Simulation summary

monoclinic Al4S7Sr [#15], +1% uniaxial strain along [010] by PBEsol -> energy difference ΔE with respect to the unstrained lattice 0.388 meV/atom, σ (uniaxial, tension positive) 0.517 GPa
Rb2K2SeS [Pmn21], +1% biaxial strain in the (010) plane by PBEsol -> energy difference ΔE with respect to the unstrained lattice 0.762 meV/atom, average in-plane stress (tensile positive) 0.361 GPa
ZrSiO4 [I41/amd], +2% biaxial strain in the (110) plane, other dimensions held by r²SCAN -> energy difference ΔE with respect to the unstrained lattice 13.42 meV/atom, average in-plane stress (tensile positive) 9.922 GPa
monoclinic HfPtRuSb2Ti [#9], +1.6% uniaxial strain along [010] by r²SCAN -> energy difference ΔE with respect to the unstrained lattice 2.817 meV/atom, σ (uniaxial, tension positive) 2.810 GPa
B3 magnesium telluride, -3% biaxial strain in the (111) plane, other dimensions held by LDA -> energy difference ΔE with respect to the unstrained lattice 17.51 meV/atom, average in-plane stress (tensile positive) -3.002 GPa
orthorhombic GeSi2 [#74], +1% uniaxial strain along [010] by LDA -> energy difference ΔE with respect to the unstrained lattice 0.941 meV/atom, σ (uniaxial, tension positive) 1.501 GPa
monoclinic BiSbTe5 [#8], -2% uniaxial strain along [010] by rVV10 -> energy difference ΔE with respect to the unstrained lattice 1.804 meV/atom, σ (uniaxial, tension positive) -0.785 GPa
rhombohedral Bi4SeTe5 [#166], +0.8% uniaxial strain along [1-100] by rVV10 -> energy difference ΔE with respect to the unstrained lattice 0.319 meV/atom, σ (uniaxial, tension positive) 0.370 GPa